Computed values

At the r2SCAN level, carbon on the oxygen site with added hydrogen near the interface of a-HfO$_2$ on a-InGa$_3$Zn$_2$O$_8$ (z = 1.9 Å into amorphous InGa$_3$Zn$_2$O$_8$, with z = 0 at interface 1) (remark: one site in one model; a metastable level in HSE06; the glass itself may hold the carrier; the passivant doesn't stay bonded at the defect; includes a wider rearrangement of the stack; a lower state of another sort isn't counted; its depth differs with its charge; the same calculation in HSE06 missed its lab check) shows a thermodynamic charge-state transition energy (+4/+3) measured from the valence band top of amorphous InGa$_3$Zn$_2$O$_8$ of 1.31 eV.